AlB2P2As (Cm), Ge substituting for P (4-fold site), under +3% of biaxial strain in the (10-10) plane (on the ordered crystal's own axes), 1 in 8 by GGA-PBEsol -> density of states within about 0.4 eV of the Fermi level 0.185 states/eV per atom
Pt2Pd2AlZn3 (Fmm2, No. 42) by GGA-PBEsol -> density of states within about 0.4 eV of the Fermi level 0.238 states/eV per atom, energy of mixing from PtPdZn2 and PtPdAl2 in the Pmmm structure -21.69 meV/atom
YLuTa2O8 (C2) by HSE -> calculated band gap 5.56 eV
HfSn2SiO8 (C2/m), Al substituting for Sn, 1 in 6 by GGA-PBE (remark: doubtful) -> net spin moment of the cell 0.225 μB, largest spin moment on one atom 0.039 μB
HfSiO4 (Cmmm, No. 65) by HSE06@PBE -> calculated band gap 3.78 eV [measured: HfSiO4 (amorphous): band gap 6.0 eV]
Hg2ZnTe3 (C2, No. 5), neutral Zn on the Hg site, 24-atom host supercell, chemical potentials taken from the elemental phases by PET-OMAD-S (machine-learned potential) -> defect formation energy -0.22 eV
TiMo3CN (Imm2, No. 44) by GGA-PBEsol -> calculated band gap 0.00 eV
W2ReMoS7Se (Pm, No. 6) by optB88-vdW (remark: doubtful: it includes the strain energy of another functional's geometry) -> energy of mixing from W2Mo2S7Se and W2Re2S7Se in the Pm structure -2.214 meV/atom
TiGeAs2O (P21, No. 4) by MACE-MPA-0 (machine-learned potential) (remark: doubtful: it relaxed to a cell whose proportions differ from the given one's by over 8%) -> energy of formation -0.78 eV per atom
Si5Ge3Sn2 (R3m, No. 160) by GGA-PBE -> lattice constant a 4.091 Å, lattice constant c 50.22 Å
RhWO2S2 (Cmmm, No. 65), (010) surface, 8.0 Å thin film by GGA-PBEsol -> density of states within about 0.2 eV of the Fermi level 0.623 states/eV per atom
SnGe2SeTe2 (Cm, No. 8), neutral Te on the Ge site (site 2 of 2), 24-atom host supercell, chemical potentials taken from the elemental phases by MACE-MPA-0 (machine-learned potential) -> defect formation energy 0.73 eV
α-SnO, In substituting for Sn, substituted fraction x = 1/16 by rVV10 -> density of states within about 0.4 eV of the Fermi level 0.099 states/eV per atom
LiBiO3 (R-3c, No. 167), (11-20) surface, 10.8 Å thin film by GGA-PBEsol -> ionization potential 7.34 eV
Li3Sb (Fm-3m, No. 225) by GGA-PBEsol -> calculated band gap 0.70 eV [measured: band gap 1.25 eV (β)]
HgTe (I-4m2, No. 119), (100) surface, 5.9 Å thin film by GGA-PBE (remark: doubtful: it includes the strain energy of another functional's geometry) -> surface energy 0.01 J/m²